orthorhombic intermetallic Ba2Pt2Sn (Immm)
functional: r2SCAN
volume: 27.6 Å³ per atom

orthorhombic strontium germanide Sr2Ge3 (Cmcm)
functional: r2SCAN
colour CIELAB (L*): 68
colour CIELAB (a*): 8
colour CIELAB (b*): -2
colour CIELAB (C*): 9

tetragonal intermetallic Ti4Co5Al (P4/mmm)
functional: r2SCAN
nearest neighbours (Ti–Co): 2.52 Å
nearest neighbours (Co–Al): 2.55 Å

monoclinic intermetallic Ba2In2Al (C2/m)
functional: r2SCAN
field gradient Vzz (Al): 0.68 ×10²¹ V/m²
field gradient's asymmetry (Al): 0.76
quadrupole coupling size (Al): 2.41 MHz
highest NQR line (Al): 0.662 MHz

rhombohedral aluminum chromium vanadium sulfide AlCr3VS8 (R3m)
functional: r2SCAN shifted to the HSE06 gap
calculated onset above band gap: 0.00 eV
onset of direct absorption at 10 per μm: 1.68 eV
direct absorption at 589 nm: 4.5 per μm
efficiency of an ideal solar cell 0.5 μm thick by direct absorption: 31.9 %

monoclinic strontium magnesium beryllium fluoride SrMgBe2F8 (C2/m)
functional: r2SCAN
energy above hull: 31 meV/atom
cohesive energy: 5.28 eV/atom
density: 3.13 g/cm³

tetragonal intermetallic Ba2Au4GaSn3 (P-4m2)
functional: r2SCAN
resistivity times mean free path along worst axis: 27.1 ×10⁻¹⁶ Ω m²

hexagonal intermetallic Sc3Pt2Sn3 (P-62m)
functional: r2SCAN
nearest neighbours (Sc–Pt): 2.83 Å
nearest neighbours (Pt–Sn): 2.86 Å

perovskite BiInO3 (Pna21)
functional: r2SCAN shifted to the HSE06 gap+SOC
refractive index at long wavelengths: 2.31
electronic permittivity: 5.34
refractive index at 589 nm: 2.42
birefringence at long wavelengths: 0.081
birefringence at 589 nm: 0.097
Abbe number: 16

TlV5S8 (Cm)
functional: r2SCAN shifted to the HSE06 gap
calculated onset above band gap: 0.08 eV
onset of direct absorption at 10 per μm: 1.56 eV
direct absorption at 589 nm: 27 per μm
efficiency of an ideal solar cell 0.5 μm thick by direct absorption: 30.0 %

Gd2Zn6Ge3 (P-62m)
functional: r2SCAN
states at the Fermi level: 0.14 per eV per atom

tetragonal cesium protactinium oxide Cs2PaO4 (I4/mmm)
functional: r2SCAN
states at Fermi level with spin-orbit coupling: 0.51 per eV per atom

trigonal K2 O8 Rb1 Sc1 V2 (P-3m1)
functional: r2SCAN
quadrupole coupling size (K): 0.138 MHz
highest NQR line (K): 0.069 MHz
field gradient Vzz (Sc): -0.31 ×10²¹ V/m²
field gradient's asymmetry (Sc): 0.00
quadrupole coupling size (Sc): 1.66 MHz
highest NQR line (Sc): 0.356 MHz

tetragonal intermetallic MnPd3Cu4 (I4/mmm)
functional: r2SCAN
quadrupole coupling size (Cu): 9.23 MHz
highest NQR line (Cu): 4.71 MHz

tetragonal cerium palladium copper antimonide Ce2PdCuSb4 (P-4m2)
functional: r2SCAN+rVV10
states at the Fermi level: 0.68 per eV per atom

orthorhombic Ag1 Ga1 P2 Se6 (Pbca)
functional: r2SCAN+rVV10
field gradient Vzz (Ag): 9.48 ×10²¹ V/m²
field gradient's asymmetry (Ag): 0.27
field gradient Vzz (Ga): -2.66 ×10²¹ V/m²
field gradient's asymmetry (Ga): 0.74
quadrupole coupling size (Ga): 11.0 MHz
highest NQR line (Ga): 5.97 MHz

orthorhombic thallium uranium sulfide Tl3US4 (Cmmm)
functional: r2SCAN+rVV10
bulk over shear modulus: 1.98
longitudinal sound speed: 2.96 km/s
transverse sound speed: 1.63 km/s
mean sound speed: 1.81 km/s
Debye temperature: 178 K
minimum lattice thermal conductivity: 0.38 W/(m K)

monoclinic yttrium platinum fluoride YPtF7 (P21/c)
functional: r2SCAN shifted to the HSE06 gap
onset of direct absorption at 1 per μm: 4.81 eV
calculated onset above band gap: 0.17 eV
onset of direct absorption at 10 per μm: 7.03 eV
direct absorption at 589 nm: 0.00 per μm
efficiency of an ideal solar cell 0.5 μm thick by direct absorption: 0.0 %

monoclinic molybdenum arsenide MoAs2 (C2/m)
functional: r2SCAN
reflectance (450 nm): 50 %
reflectance (550 nm): 45 %
reflectance (633 nm): 46 %
reflectance (650 nm): 46 %

pyrochlore Hg2Co2SF6
functional: r2SCAN+U
field gradient's asymmetry (F): 0.50

LaZrNbN3 (P21/m)
functional: r2SCAN
formation energy: -1.61 eV per atom

hexagonal calcium platinum boride CaPt3B (P-6m2)
functional: r2SCAN
field gradient Vzz (Ca): 4.68 ×10²¹ V/m²
field gradient's asymmetry (Ca): 0.00
quadrupole coupling size (Ca): 4.61 MHz
highest NQR line (Ca): 0.989 MHz
field gradient Vzz (B): -0.51 ×10²¹ V/m²
field gradient's asymmetry (B): 0.00

monoclinic zirconium titanium selenide ZrTi2Se6 (C2/m)
functional: r2SCAN+rVV10
quadrupole coupling size (Ti): 11.7 MHz
highest NQR line (Ti): 2.49 MHz

tetragonal B1 C1 Fe1 La1 (P4/nmm)
functional: r2SCAN
magnetic moment: 0.00 μB per atom